Calculated properties

Formula & Symmetry & Functional & Remark & top zone-centre optical mode [cm^-1] \\
\hline
Na3Sr3Sb2Bi & P-62m & PET-OMat-S (machine-learned potential) & without LO-TO splitting & 186 \\
Al$_{5}$RhZr & P4/mmm & SevenNet-l3i5 (machine-learned potential) & without LO-TO splitting & 332 \\